* Bi2Ba3TeO9 [No. 165]: r²SCAN for the defects, against the other code's G0W0 band edges p-type pinning energy E_pin(p) − E_VBM(G₀W₀) 0.90 eV
* Bi2Pb2Se5 [No. 164], orbitals: Bi Pb Se: r²SCAN+rVV10 theoretical monolayer Eg,dir − Eg 0.09 eV, IP of the freestanding monolayer 5.97 eV, vacuum level offset ΔE_vac between the two sides of an isolated layer 0.00 eV, theoretical Eg(monolayer) − Eg(bulk) 0.28 eV, net magnetic moment per unit area of a freestanding monolayer 0 μB per nm²
* Dy4Sb3Se [No. 65]: DFT-r2SCAN mean atomic volume 28 Å³ per atom
* Au4Ca2Ba [No. 71]: DFT-r2SCAN ΔHf -0.8 eV/atom
* Sn3Ni2La3 [No. 63], face: (1 0 0): DFT-r2SCAN γ_(100) for the most stable termination 1.05 J/m²
* permingeatite (Cu3SbSe4), (112) face, sites: 1: RPA, on RPBE's structures RPA adsorption energy of H -0.65 eV, adsorption energy of OOH in the random phase approximation 3.77 eV, E_ads(H) − E_ads(OOH) (RPA) -4.42 eV
* Sc2In2S [R-3m], (0001) surface: DFT-r2SCAN vacuum work function 4.0 eV
* ZrSi2O6 [C2/c]: r²SCAN+rVV10 mean atomic volume 13 Å³ per atom
* Ti4NbN5 [I4/m]: DFT-r2SCAN theoretical energy band gap 0.0 eV
* RaPd2Sb [Pnma]: DFT-r2SCAN ΔHf -0.7 eV/atom
* chalcopyrite AlCuTe2: HSE06 with spin-orbit coupling where it matters, averaged at 300 K, over all directions avg. mh* at the HSE06 level 0.49 m₀
* Cu4Ti [No. 62], (010) face: DFT-r2SCAN vacuum work function 4.7 eV